Compound  Space group  System  measured  Theory  Remark  Result
monoclinic Be2HgZnSe4(010) surface  Cm, No. 8  3.9 Å thick layer  -  PBEsol  -  E_vac − E_VBM 6.06 eV
tetragonal BaPdN  P42/mmc, No. 131  O substituting for N (ON), 1 of 8 replaced  -  r2SCAN  -  substitution energy -2.98 eV
orthorhombic CuCrO2  Cmcm, No. 63  Pb substituting for Cu (PbCu), 1 of 8 replaced  undoped CuCrO2 (R-3m): band gap = 3.2 eV  PBEsol  -  calculated largest eigenvalue gap in the neighborhood of the Fermi level 0.279 eV; calculated energy of the lowest unoccupied state relative to the highest occupied state 0.000 eV
Ti4TaN4  I4/m  (100) surface, 13.3 Å film  -  HSE06  -  near-Fermi-level density of states (DOS, window half-width ≈ 0.2 eV) 0.314 states/eV per atom
Ti2SSe2Te  Pm  -  -  r2SCAN+D3(BJ)  -  near-Fermi-level density of states (DOS, window half-width ≈ 0.4 eV) 0.318 states/eV per atom
In3SbTe2  Immm  -  -  MACE-MPA-0 (machine-learned potential)  -  ΔH_f -0.23 eV/atom
Ba2LaRuO6  P-1  N substituting for O (site 3 of 3), 1 in 24  -  r2SCAN+D3(BJ)-ATM  not the ground state  calculated largest eigenvalue gap in the neighborhood of the Fermi level 0.456 eV; calculated energy of the lowest unoccupied state relative to the highest occupied state 0.456 eV
L12 AuCu3  Pm-3m  In substituting for Cu, 1 in 24  -  MS-B86bl  -  near-Fermi-level density of states (DOS, window half-width ≈ 0.4 eV) 0.306 states/eV per atom
trigonal Mg2CdHf3N6  P31m, No. 157  -  -  r2SCAN  -  ΔH_f -1.37 eV/atom
ZnAl4As4Se  R3m  (11-20) surface, 6.0 Å film  -  r2SCAN  -  surface energy σ 0.82 J/m²
demicheleite-(Cl) (BiSCl)  -  Sb substituting for S (SbS), doped with 12.5% antimony  -  r2SCAN+D3(BJ)  -  net spin magnetization integrated over the cell 0.998 μB; largest on-site spin moment 0.199 μB
FeRh2Pt  I-4m2  (100) surface, 7.6 Å film  -  SevenNet-0 (machine-learned potential)  -  surface energy σ 1.94 J/m²
monoclinic Sc2Al3Ge2(100) surface  C2/m, No. 12  14.4 Å thick layer  -  HSE06  doubtful: it includes the strain energy of another functional's geometry  surface energy σ 1.24 J/m²
triclinic Zr3TiN4  P-1, No. 2  C substituting for N (CN) (next to 1 Ti and 5 Zr), 1 of 16 replaced  -  HSE06  doubtful: it includes the strain energy of another functional's geometry  substitution energy 1.37 eV
orthorhombic Hf2SnGeO8  Pmmm, No. 47  neutral Ge vacancy defect (VGe), 48 atoms per supercell, pure elements as reference  -  SevenNet-0 (machine-learned potential)  -  formation energy 9.29 eV
monoclinic YAgS2(100) surface  C2/m, No. 12  13.0 Å thick layer  -  HISS+SOC  -  E_vac − E_VBM 5.79 eV